Relaxed structures from a DFT study of Y on Ge's site in GeO2 (P3121)

They can include metastable forms, forms that only their symmetry keeps from distorting, and reference structures, such as a clean host or a free molecule. Many lattices were held, and may come from another functional. Learned potentials proposed many of the starting structures, and made any amorphous part.

A supercell with the defect (41 Ge, 84 O and 1 Y atoms, charge +1, net moment 2 μB), relaxed in HSE06:
126
Lattice="-2.4936 4.3191 -11.3491 12.4682 -4.3191 0 -9.9746 -8.6383 0" pbc="T T T"
Ge -6.059 -2.057 -11.278
Ge -1.109 -1.982 -11.299
Ge 1.389 2.341 -11.326
O 8.181 -0.224 -10.958
O -4.267 -4.717 -10.874
O 0.769 -4.751 -10.844
O -9.165 -4.744 -10.804
O 3.277 -0.416 -10.818
O -1.751 -0.448 -10.666
O -6.416 -0.506 -10.508
O 1.228 -7.359 -10.008
O -3.734 -7.204 -9.969
O 3.794 -3.038 -10.04
O 1.217 1.254 -9.972
O -3.922 1.567 -10.011
O -6.286 -3.156 -9.947
O -1.204 -3.056 -9.943
Ge -5.259 -4.477 -9.46
Ge -0.197 -4.368 -9.45
Ge -10.205 -4.325 -9.48
Ge 2.248 -0.046 -9.459
Ge 7.259 0.106 -9.52
Ge 4.774 -4.306 -9.428
O -3.594 -1.802 -9.078
O -6.292 -5.793 -8.99
O 1.246 -1.385 -8.984
O -1.245 2.988 -8.965
O -1.246 -5.653 -8.937
O 3.742 -5.56 -8.866
O 6.125 -1.105 -8.941
Y -4.285 0.107 -8.683
O -1.716 -8.245 -8.116
O 0.806 -3.978 -8.076
O -9.27 -3.886 -8.075
O 5.877 -3.724 -8.144
O -4.33 -4.237 -7.987
O 3.185 0.325 -8.034
O -2.001 0.493 -7.923
Ge -6.141 -6.772 -7.554
Ge -1.125 -6.704 -7.554
Ge -3.562 -2.718 -7.631
Ge 1.363 -2.411 -7.582
Ge 3.824 -6.686 -7.525
Ge 6.215 -2.087 -7.531
Ge -1.141 2.035 -7.535
O -4.519 -7.037 -6.989
O 0.509 -6.914 -7.009
O -6.996 -2.605 -7.047
O 3.007 -2.603 -7.028
O 7.877 -2.501 -7.042
O 0.463 1.705 -6.997
O -2.004 -2.924 -6.904
O -4.52 -1.643 -6.532
O 0.463 -1.737 -6.251
O 0.454 -10.253 -6.205
O -2.01 -6.083 -6.193
O -6.988 -6.045 -6.211
O 2.985 -5.999 -6.169
O 5.408 -1.59 -6.115
Ge -3.65 -6.293 -5.673
Ge 6.403 -6.252 -5.735
Ge -8.616 -6.244 -5.656
Ge -1.146 -2.04 -5.673
Ge 8.806 -1.868 -5.658
Ge 1.344 -6.228 -5.641
Ge 3.764 -1.923 -5.614
O -1.839 -0.471 -5.308
O -1.84 -9.003 -5.161
O 3.242 -9.008 -5.178
O -4.22 -4.727 -5.172
O 5.771 -4.713 -5.21
O 0.735 -4.691 -5.109
O 3.149 -0.386 -5.129
O 8.692 -3.021 -4.374
O -8.776 -7.275 -4.261
O 1.224 -7.297 -4.272
O -6.135 -2.955 -4.336
O 3.725 -3.03 -4.282
O -3.79 -7.286 -4.241
O -1.221 -2.959 -4.202
Ge 9.742 -4.316 -3.869
Ge 2.261 -8.602 -3.789
Ge -5.18 -4.298 -3.782
Ge 4.777 -4.336 -3.816
Ge -2.781 -8.602 -3.737
Ge -0.226 -4.297 -3.703
Ge 2.207 0.054 -3.73
O 1.241 -9.926 -3.318
O 3.759 -5.642 -3.298
O 8.7 -5.602 -3.343
O -6.237 -5.57 -3.249
O -1.242 -5.617 -3.218
O 1.217 -1.281 -3.24
O 6.195 -1.292 -3.243
O 10.768 -3.891 -2.533
O -6.725 -8.179 -2.396
O -1.728 -8.233 -2.405
O 3.251 -8.216 -2.409
O -4.198 -3.879 -2.405
O 5.768 -3.927 -2.442
O 0.758 -3.885 -2.325
Ge 1.382 -10.996 -1.951
Ge -1.097 -6.704 -1.863
Ge 3.858 -6.671 -1.894
Ge -6.103 -6.642 -1.881
Ge 6.361 -2.389 -1.895
Ge -3.581 -2.318 -1.948
Ge 1.36 -2.323 -1.849
O -1.928 -2.465 -1.462
O 3.017 -11.245 -1.41
O 5.504 -6.914 -1.385
O 3.005 -2.582 -1.353
O 8.014 -2.614 -1.409
O -4.472 -6.855 -1.328
O 0.537 -6.946 -1.334
O 0.525 -10.314 -0.596
O 8.028 -6.022 -0.556
O -1.964 -6.073 -0.496
O -6.954 -6.017 -0.496
O 3.003 -5.998 -0.53
O 5.522 -1.763 -0.505
O 0.524 -1.627 -0.492
Ge -1.107 -10.55 -0.06
Ge 3.86 -10.604 -0.028
Ge 6.387 -6.248 -0.045
Ge -1.15 -1.803 -0.04

A supercell with the defect (41 Ge, 84 O and 1 Y atoms, charge +1), relaxed in HSE06:
126
Lattice="-2.4936 4.3191 -11.3491 12.4682 -4.3191 0 -9.9746 -8.6383 0" pbc="T T T"
Ge -6.058 -2.076 -11.278
Ge -1.107 -1.996 -11.312
Ge 1.387 2.326 -11.328
O 8.18 -0.239 -10.962
O -4.266 -4.733 -10.873
O -9.169 -4.759 -10.807
O 0.76 -4.766 -10.849
O 3.275 -0.435 -10.823
O -1.743 -0.457 -10.691
O -6.407 -0.524 -10.503
O 1.224 -7.373 -10.01
O -3.738 -7.223 -9.973
O 3.796 -3.056 -10.045
O 1.218 1.24 -9.974
O -3.91 1.553 -10.013
O -6.29 -3.176 -9.949
O -1.204 -3.059 -9.946
Ge -5.259 -4.493 -9.459
Ge -0.203 -4.378 -9.455
Ge -10.209 -4.339 -9.482
Ge 2.246 -0.062 -9.464
Ge 7.258 0.09 -9.524
Ge 4.774 -4.323 -9.431
O -3.604 -1.825 -9.073
O -6.292 -5.812 -8.994
O 1.243 -1.4 -8.988
O -1.249 2.974 -8.967
O -1.253 -5.661 -8.94
O 3.742 -5.577 -8.869
O 6.127 -1.124 -8.945
Y -4.293 0.085 -8.698
O -1.717 -8.257 -8.121
O 0.803 -3.992 -8.082
O -9.272 -3.901 -8.078
O 5.875 -3.742 -8.145
O -4.336 -4.257 -7.983
O 3.184 0.307 -8.039
O -2.008 0.482 -7.938
Ge -6.142 -6.791 -7.558
Ge -1.129 -6.716 -7.559
Ge -3.57 -2.736 -7.626
Ge 1.361 -2.426 -7.587
Ge 3.822 -6.702 -7.527
Ge 6.216 -2.105 -7.534
Ge -1.146 2.021 -7.536
O -4.521 -7.056 -6.99
O 0.505 -6.925 -7.014
O -6.999 -2.621 -7.047
O 3.004 -2.618 -7.032
O 7.877 -2.522 -7.047
O 0.457 1.683 -7
O -2.009 -2.942 -6.905
O -4.523 -1.66 -6.526
O 0.46 -1.752 -6.255
O 0.451 -10.267 -6.206
O -6.992 -6.063 -6.217
O -2.013 -6.099 -6.195
O 2.982 -6.014 -6.173
O 5.407 -1.608 -6.118
Ge -8.62 -6.262 -5.662
Ge -3.654 -6.309 -5.676
Ge 6.399 -6.268 -5.734
Ge -1.148 -2.056 -5.676
Ge 8.803 -1.886 -5.662
Ge 1.341 -6.243 -5.645
Ge 3.762 -1.939 -5.618
O -1.84 -0.486 -5.314
O -1.847 -9.022 -5.168
O 3.235 -9.027 -5.187
O -4.224 -4.743 -5.173
O 5.769 -4.728 -5.212
O 0.732 -4.706 -5.109
O 3.151 -0.401 -5.132
O 8.689 -3.037 -4.376
O -8.777 -7.291 -4.264
O 1.222 -7.315 -4.277
O -6.14 -2.972 -4.335
O 3.721 -3.046 -4.286
O -3.792 -7.301 -4.243
O -1.22 -2.972 -4.202
Ge 9.741 -4.333 -3.874
Ge 2.258 -8.62 -3.795
Ge 4.775 -4.351 -3.819
Ge -5.182 -4.314 -3.783
Ge -2.784 -8.619 -3.742
Ge -0.228 -4.312 -3.703
Ge 2.208 0.039 -3.734
O 1.237 -9.941 -3.32
O 3.76 -5.66 -3.304
O 8.701 -5.62 -3.347
O -6.239 -5.585 -3.25
O -1.245 -5.63 -3.218
O 1.219 -1.297 -3.246
O 6.191 -1.308 -3.246
O 10.767 -3.908 -2.538
O -1.729 -8.25 -2.411
O -6.726 -8.194 -2.398
O 3.255 -8.238 -2.42
O -4.197 -3.895 -2.407
O 5.765 -3.941 -2.444
O 0.757 -3.9 -2.323
Ge 1.379 -11.013 -1.954
Ge -3.58 -2.334 -1.951
Ge -6.106 -6.657 -1.881
Ge -1.098 -6.722 -1.867
Ge 3.863 -6.693 -1.902
Ge 6.358 -2.404 -1.898
Ge 1.361 -2.336 -1.853
O -1.928 -2.482 -1.463
O 3.014 -11.262 -1.413
O 5.509 -6.934 -1.392
O 3.005 -2.595 -1.357
O 8.011 -2.628 -1.412
O 0.538 -6.964 -1.344
O -4.474 -6.866 -1.329
O 0.522 -10.332 -0.598
O 8.028 -6.036 -0.56
O -1.962 -6.097 -0.496
O -6.959 -6.032 -0.497
O 3.008 -6.025 -0.54
O 5.52 -1.776 -0.508
O 0.524 -1.635 -0.499
Ge -1.11 -10.566 -0.062
Ge 6.387 -6.266 -0.05
Ge 3.855 -10.619 -0.03
Ge -1.148 -1.816 -0.044
